Calculated properties

crystal  symmetry  case  functional  result
rhombohedral Rb3Na2AuSb2 (11-20) surface  R-3m  11.5-Å-thick slab  MS-PBEl  ionization potential (IP) 2.55 eV
Ca2Pt2In3Ga  Cm  Ta substituting for Ca (next to 3 Ga, 7 In and 3 Pt), 1 in 8  rMS-RPBEl  mean density of states in a window of roughly ±0.4 eV centred on EF 0.411 states/eV per atom
monoclinic Pd3Au8  C2/m  neutral Au_i, cell size N_atoms = 33  vdW-DF2  mean density of states in a window of roughly ±0.4 eV centred on EF 0.327 states/eV per atom
tetragonal FeRh2Ge (100) surface  I4/mmm  7.9-Å-thick slab  WC  mean density of states in a window of roughly ±0.2 eV centred on EF 0.870 states/eV per atom; spin polarization P close to the Fermi level -33.01 %; largest single-site spin moment (m_max) 3.260 μB